Computed values

According to r2SCAN meta-GGA, KCuCl2F (space group I4/mcm) has a cell volume per atom of 20 Å^3/atom.
At the r2SCAN meta-GGA level, Ba3Sr2Ga2 (space group C2/m) shows a cell volume per atom of 45 Å^3/atom.
According to r²SCAN+U, RbBaUO4 (space group I4mm) has a cell volume per atom of 19 Å^3/atom.
According to r2SCAN meta-GGA, YZrCu3 (space group Cmcm) has a cell volume per atom of 18 Å^3/atom.
At the r²SCAN+rVV10 level, C9H12F9OP (space group R3c) shows a cell volume per atom of 10 Å^3/atom.
According to r²SCAN+rVV10, V(CN2)F (space group Cmcm) has a cell volume per atom of 11 Å^3/atom.
At the r2SCAN meta-GGA level, La2GaAl3 (space group Fmmm) shows a cell volume per atom of 25 Å^3/atom.
At the r2SCAN meta-GGA level, YTi2Co2 (space group I4/mmm) shows a cell volume per atom of 17 Å^3/atom.